{"formula": "Tl4AgInTe4", "sg": "I222", "xc": "r2SCAN+rVV10", "magnetic moment [μB/atom]": 0.00}
{"formula": "V2CrB2P2", "sg": "P63/mmc", "xc": "r2SCAN meta-GGA", "magnetic moment [μB/atom]": 0.00}
{"formula": "CoZnGa2", "sg": "P42/mnm", "xc": "DFT (PBE)", "magnetic moment [μB/atom]": 0.00}
{"formula": "Y4Ga3", "sg": "P4/mmm", "xc": "r2SCAN meta-GGA", "magnetic moment [μB/atom]": 0.00}
{"formula": "Nb2Mo2Fe3", "sg": "P6/mmm", "xc": "r2SCAN meta-GGA", "magnetic moment [μB/atom]": 0.00}
{"formula": "Li3TaO4", "sg": "P4/mmm", "xc": "r2SCAN meta-GGA", "magnetic moment [μB/atom]": 0.00}
{"formula": "BaTi6S8", "sg": "R-3", "xc": "DFT (PBE)", "magnetic moment [μB/atom]": 0.20}
{"formula": "Y2Rh2In", "sg": "P4/mbm", "xc": "r2SCAN meta-GGA", "magnetic moment [μB/atom]": 0.00}
{"formula": "Sc2V2O7", "sg": "Fd-3m", "xc": "r2SCAN+U", "magnetic moment [μB/atom]": 0.18}
{"formula": "BaGe2As2", "sg": "P4_2mc", "xc": "r2SCAN+rVV10", "magnetic moment [μB/atom]": 0.00}
{"formula": "La2Ni11Sn6", "sg": "R-3m", "xc": "r2SCAN meta-GGA", "magnetic moment [μB/atom]": 0.00}
{"formula": "Ta2Be2CN2", "sg": "R-3m", "xc": "r2SCAN meta-GGA", "magnetic moment [μB/atom]": 0.00}
{"formula": "ZrCu", "sg": "P21/m", "xc": "r2SCAN meta-GGA", "magnetic moment [μB/atom]": 0.00}
{"formula": "Li2InPb", "sg": "P4/mmm", "xc": "r2SCAN meta-GGA", "magnetic moment [μB/atom]": 0.00}
{"formula": "RbGaGe2S6", "sg": "P1", "xc": "r2SCAN+rVV10", "magnetic moment [μB/atom]": 0.00}
{"formula": "NiFe2VO6", "sg": "C2", "xc": "r2SCAN meta-GGA", "magnetic moment [μB/atom]": 0.00}
{"formula": "CsScTe2", "sg": "I-42d", "xc": "r2SCAN meta-GGA", "magnetic moment [μB/atom]": 0.00}
{"formula": "RbAg6Sb3", "sg": "Cm", "xc": "DFT (PBEsol)", "magnetic moment [μB/atom]": 0.00}
{"formula": "CaI2", "sg": "P-3m1", "xc": "DFT (PBE)", "magnetic moment [μB/atom]": 0.00}
{"formula": "Ba3Ni4Sb6", "sg": "C2/m", "xc": "r2SCAN+rVV10", "magnetic moment [μB/atom]": 0.00}
{"formula": "MgH2", "sg": "Pnma", "xc": "r2SCAN meta-GGA", "magnetic moment [μB/atom]": 0.00}
{"formula": "BaPbFe4O8", "sg": "P312", "xc": "r2SCAN+U", "magnetic moment [μB/atom]": 0.00}
{"formula": "Be2PdS3", "sg": "P-4m2", "xc": "r2SCAN meta-GGA", "magnetic moment [μB/atom]": 0.00}
{"formula": "V2MoO8", "sg": "Cmm2", "xc": "r2SCAN+rVV10", "magnetic moment [μB/atom]": 0.00}
{"formula": "GdNiSi", "sg": "Pnma", "xc": "DFT (PBE)", "magnetic moment [μB/atom]": 0.00}
{"formula": "LiMn4GaAs4", "sg": "I-42m", "xc": "r2SCAN+rVV10", "magnetic moment [μB/atom]": 0.00}
{"formula": "NbAuAl", "sg": "P6_3/mmc", "xc": "r2SCAN meta-GGA", "magnetic moment [μB/atom]": 0.00}
{"formula": "LaFeNiAs2", "sg": "I-4m2", "xc": "r2SCAN meta-GGA", "magnetic moment [μB/atom]": 0.00}
{"formula": "W6Co16Si7", "sg": "Fm-3m", "xc": "r2SCAN meta-GGA", "magnetic moment [μB/atom]": 0.00}
{"formula": "K2NaOsO6", "sg": "Fmm2", "xc": "HSE06 hybrid DFT", "magnetic moment [μB/atom]": 0.00}
{"formula": "CrVO4", "sg": "Cmmm", "xc": "r2SCAN meta-GGA", "magnetic moment [μB/atom]": 0.50}
{"formula": "LiPdH3", "sg": "Pm-3m", "xc": "r2SCAN meta-GGA", "magnetic moment [μB/atom]": 0.00}